Lu4Te3S2O2 (space group C2) by DFT-LDA (remark: doubtful: it includes the strain energy of another functional's geometry) => alloy formation enthalpy from the C2/m parent compounds Lu4Te3S4 and Lu4Te3O4 141.1 meV/atom